First-principles data

SeSn (I4/m), Cu_Sn, site fraction 1/12 by r²SCAN -> substitutional energy 1.22 eV
CdHgSe2 (I-42d), Br substituting for Se, 1 in 16 by r²SCAN -> calculated widest band gap in the vicinity of the Fermi level 0.205 eV, calculated E_LUMO − E_HOMO 0.000 eV
CaNbBi2O8 (Cmmm), (010) surface, 7.1 Å film by r2SCAN+D3(BJ)-ATM -> γ_surf 0.66 J m-2
ordered Cs0.5Rb0.5NbN2 (F-43m) by DFT-LDA -> ΔHf -1.04 eV per atom
(0001)-oriented AgPt8 surface (P-31m), 13.6 Å slab by r²SCAN -> γ_surf 1.58 J m-2
AgAu4Ni (P4/mmm) by r2SCAN+rVV10 -> V/N 16.0 Å³/atom
(110)-oriented Bi2F8Fe surface (C2/m), 11.5 Å slab by r²SCAN -> γ_surf 0.54 J m-2
SSeSn (P2/m) by r2SCAN+D3(BJ) -> V/N 24.7 Å³/atom